DFT results

Calculations on Ho$_{4}$Rh$_{7}$Ge$_{6}$ [Im$\bar{3}$m] with r2SCAN yield a real dielectric function ε$_{1}$(633 nm) of 7.4 and an Im(ε) at 633 nm of 29.

Calculations on LaHfAu$_{2}$Ga$_{2}$ [P$\bar{6}$m2] with r2SCAN yield a real dielectric function ε$_{1}$(633 nm) of 2.0 and an Im(ε) at 633 nm of 15.